Si(100)-(2×1) with one OH and one H per dimer, all OH on the same side of the dimer row, reaction O-H* + HfCl4 → O-HfCl3* + HCl (first ligand exchange), slab model with a 1.18 nm² lateral cell by r2SCAN+rVV10 → transition-state interatomic distance of the H–Cl bond made in the reaction 1.39 Å, transition-state interatomic distance of the Hf–O bond made in the reaction 2.05 Å, transition-state interatomic distance of the O–H bond broken in the reaction 1.50 Å, transition-state interatomic distance of the Hf–Cl bond broken in the reaction 2.74 Å, lower bound on the imaginary frequency of the transition state 274 cm⁻¹
OH/H-terminated GaAs(110), with one OH per surface Ga and one H per surface As, reaction O-H* + MoO2Cl2 → O-MoO2Cl* + HCl (first ligand exchange), slab model with a 1.35 nm² lateral cell by r2SCAN+rVV10 → transition-state interatomic distance of the H–Cl bond made in the reaction 1.49 Å, transition-state interatomic distance of the Mo–O bond made in the reaction 1.95 Å, transition-state interatomic distance of the O–H bond broken in the reaction 1.28 Å, transition-state interatomic distance of the Mo–Cl bond broken in the reaction 3.33 Å, lower bound on the imaginary frequency of the transition state 401 cm⁻¹
α-cristobalite SiO2(101) surface with a single-silanol density of 4.9 nm⁻², reaction O-MoCl4* + H2 → O-MoHCl3* + HCl (co-reactant's ligand exchange; following O-H* + MoCl5 → O-MoCl4* + HCl; the grafted Mo is bonded to one O of the surface), slab model with a 1.63 nm² lateral cell by r2SCAN+rVV10 → transition-state interatomic distance of the H–Cl bond made in the reaction 1.58 Å, transition-state interatomic distance of the Mo–H bond made in the reaction 1.83 Å, TS bond length of the H–H bond that is cleaved 0.95 Å, transition-state interatomic distance of the Mo–Cl bond broken in the reaction 2.61 Å, lower bound on the imaginary frequency of the transition state 277 cm⁻¹
disordered RuO2 layer on Ru(0001), with 3.8 OH per nm² (a model of ruthenium's native oxide), reaction O-H* + MoOCl4 → O-MoOCl3* + HCl, 1.57 nm² cell by r2SCAN+rVV10 (remark: its electronic state is in doubt; one patch of a glass that a learned potential made; other bonds change too) → d_TS(H–Cl) of the bond formed in the reaction 1.47 Å, d_TS(Mo–O) of the bond formed in the reaction 1.87 Å, O–H separation at the saddle point for the bond that breaks 1.35 Å, Mo–Cl separation at the saddle point for the bond that breaks 2.70 Å, lower bound on the imaginary frequency of the transition state 897 cm⁻¹, zero-point energy correction to the transition-state energy relative to the separated reactants -0.13 eV
Cl-covered Si(001)-2×1, reaction H(g) + Cl* → HCl(g) (abstraction by a radical) at a surface Ge atom next to Si, 2.36 nm² cell by r2SCAN+rVV10 → transition-state interatomic distance of the H–Cl bond made in the reaction 1.94 Å, transition-state interatomic distance of the Ge–Cl bond broken in the reaction 2.23 Å, lower bound on the imaginary frequency of the transition state 447 cm⁻¹
amorphous Al2O3 with 7.2 OH per nm² plus the O-MoOCl3* groups left by O-H* + MoOCl4 → O-MoOCl3* + HCl, reaction MoOCl3* + H2 → MoHOCl2* + HCl, 1.11 nm² of surface per supercell by r2SCAN+rVV10 (remark: one patch of a glass that a learned potential made; the slab has a lower form) → d_TS(H–Cl) of the bond formed in the reaction 2.04 Å, d_TS(Mo–H) of the bond formed in the reaction 2.10 Å, H-H distance at the transition state, for a bond that the reaction breaks 0.80 Å, Mo–Cl separation at the saddle point for the bond that breaks 3.75 Å, lower bound on the imaginary frequency of the transition state 230 cm⁻¹, zero-point energy correction to the transition-state energy relative to the separated reactants 0.13 eV
amorphous WO3 with 4.1 OH/nm² (model of the native oxide on W), reaction O-H* + MoOCl4 → O-MoOCl3* + HCl, 1.46 nm² of surface per supercell by r2SCAN+rVV10 (remark: one patch of a glass that a learned potential made; the saddle may be that of another motion) → d_TS(H–Cl) of the bond formed in the reaction 1.31 Å, d_TS(Mo–O) of the bond formed in the reaction 1.95 Å, O–H separation at the saddle point for the bond that breaks 1.69 Å, Mo–Cl separation at the saddle point for the bond that breaks 3.99 Å, lower bound on the imaginary frequency of the transition state 18 cm⁻¹, zero-point energy correction to the transition-state energy relative to the separated reactants -0.07 eV
Cl-covered Si0.75Ge0.25(001) 2×1 surface, epitaxially strained by −1.0% to match Si, reaction H(g) + Cl* → HCl(g) (abstraction by a radical) at a surface Si atom, slab model with a 2.36 nm² lateral cell by r2SCAN+rVV10 (remark: one random arrangement of the alloy) → transition-state interatomic distance of the H–Cl bond made in the reaction 1.68 Å, transition-state interatomic distance of the Si–Cl bond broken in the reaction 2.20 Å, lower bound on the imaginary frequency of the transition state 690 cm⁻¹
hydroxylated (010) surface of β-Ga2O3 with terminal and bridging OH densities of 5.8 and 5.8 nm⁻², respectively, reaction O-H* + ZrCl4 → O-ZrCl3* + HCl (first ligand exchange), slab model with a 1.37 nm² lateral cell by r2SCAN+rVV10 (remark: other bonds change too) → transition-state interatomic distance of the H–Cl bond made in the reaction 1.36 Å, transition-state interatomic distance of the Zr–O bond made in the reaction 1.98 Å, transition-state interatomic distance of the O–H bond broken in the reaction 1.51 Å, transition-state interatomic distance of the Zr–Cl bond broken in the reaction 3.12 Å, lower bound on the imaginary frequency of the transition state 85 cm⁻¹
OH-terminated a-HfO2 (6.7 groups/nm²) with MoCl5 dissociatively chemisorbed as MoCl4* + Cl*, reaction MoCl4* + H2 → MoHCl3* + HCl, 1.19 nm² of surface per supercell by r2SCAN+rVV10 (remark: one patch of a glass that a learned potential made) → d_TS(H–Cl) of the bond formed in the reaction 1.60 Å, d_TS(Mo–H) of the bond formed in the reaction 1.86 Å, H-H distance at the transition state, for a bond that the reaction breaks 0.94 Å, Mo–Cl separation at the saddle point for the bond that breaks 3.16 Å, lower bound on the imaginary frequency of the transition state 200 cm⁻¹, zero-point energy correction to the transition-state energy relative to the separated reactants 0.11 eV
hydroxylated hexagonal La2O3(0001), with 10.0 OH per nm², reaction O-H* + O-HfCl3* → (O)2HfCl2* + HCl (later ligand exchange; following O-H* + HfCl4 → O-HfCl3* + HCl; the grafted Hf is bonded to one O and two OH of the surface), 1.20 nm² cell by r2SCAN+rVV10 (remark: the saddle may be that of another motion) → transition-state interatomic distance of the H–Cl bond made in the reaction 1.29 Å, transition-state interatomic distance of the O–H bond broken in the reaction 2.76 Å, transition-state interatomic distance of the Hf–Cl bond broken in the reaction 2.94 Å, lower bound on the imaginary frequency of the transition state 209 cm⁻¹
hydroxylated m-ZrO2(-111) with 4.5 bridging OH groups per nm², reaction O-H* + SiCl4 → O-SiCl3* + HCl (first ligand exchange), slab model with a 1.33 nm² lateral cell by r2SCAN+rVV10 (remark: the saddle covers only part of the step) → transition-state interatomic distance of the H–Cl bond made in the reaction 2.47 Å, transition-state interatomic distance of the Si–O bond made in the reaction 1.68 Å, transition-state interatomic distance of the O–H bond broken in the reaction 0.97 Å, transition-state interatomic distance of the Si–Cl bond broken in the reaction 2.49 Å, lower bound on the imaginary frequency of the transition state 36 cm⁻¹